Compound  Space group  System  Functional  Theoretical band gap [eV]
Al5P3As2(1 0 0) surface  C2  film thickness 4.4 Å  HISS  0.00